a-InGaZnO₄ model prepared by cooling at 3 K/ps, Zn atom (bonded to 4 O; 3.55 Å from the defect) at an O vacancy (charge +2; the missing O was bonded to 1 In, 1 Ga and 1 Zn; nearest metals Zn at 2.2 Å, Ga at 2.5 Å, In at 2.7 Å, Ga at 3.2 Å and In at 3.4 Å)
functional: r²SCAN
remark: not checked against measurements; a learned potential made the glass; without the cell's charged background, about 0.2 eV higher per unit of positive charge; with the core hole its sign may differ
initial-state Zn 1s binding-energy shift (relative to its element's mean in the defect-free film): 0.40 eV
initial-state Zn 1s binding-energy shift (relative to the same atom without the defect): 0.12 eV